Simulation summary

RPBE + dilute-defect thermodynamics gives Pt2Si [I4/mmm] (off-stoichiometric, +0.2 at.% Pt) (remark: the same calculation in r2SCAN missed its lab check on diffusion in compounds) a Q_eff(V_Pt, ⟂ c, 300 °C) = E_f + E_m of 2.67 eV, an effective activation energy for divacancy-mediated diffusion in the basal plane at 300 °C (formation + migration) of 2.49 eV, a basal-plane apparent activation energy for diffusion by the Pt interstitial mechanism at 300 °C, formation plus migration of 2.85 eV and a basal-plane apparent activation energy for diffusion by the Si interstitial mechanism at 300 °C, formation plus migration of 4.87 eV.